compound  case  method  remark  nuclear quadrupole coupling constant C_Q of ⁶⁷Zn [MHz]
amorphous InGaZnO4 of low density (4.75 g/cm³)  Zn atom (bonded to 3 O; 3.69 Å from the defect) at interstitial H (charge -1; as a hydroxyl; nearest metals Ga at 2.3 Å, Zn at 2.4 Å, In at 2.6 Å, Zn at 2.9 Å and In at 3.0 Å)  LAK on r2SCAN geometries  such values missed their lab check; a learned potential made the glass; metals trap two of the electrons, and in HSE06 such forms are almost never as stable as charge +1  49.5
non-crystalline In–Ga–Zn oxide with [In]:[Ga]:[Zn] = 1:1:4  Zn atom (bonded to 4 O at 1.92 to 2.05 Å), quenched sample no. 2, free of defects  HSE06 on r2SCAN geometries  such values missed their lab check; a learned potential made the glass  -18.7
amorphous Ga-Zn oxide (Ga:Zn = 1:5)  Zn atom (bonded to 4 O at 1.90 to 2.02 Å), defect-free, quenched sample 2  LAK on r2SCAN geometries  such values missed their lab check; a learned potential made the glass  -13.4
non-crystalline In–Ga–Zn oxide with [In]:[Ga]:[Zn] = 5:1:3  Zn atom (bonded to 4 O; to 5 O without the defect; 2.74 Å from the defect) at an O vacancy holding one H (charge -1; as H on metal; the missing O was bonded to 2 In, 1 Ga and 1 Zn; nearest metals In at 1.8 Å, In at 1.9 Å, In at 2.7 Å, In at 3.3 Å and Ga at 3.6 Å)  HSE06 on r2SCAN geometries  such values missed their lab check; a learned potential made the glass; it may ionize in a larger cell; metals trap two of the electrons, and in HSE06 such forms are almost never as stable as charge +1; the sign means little, as η is near 1  -20.8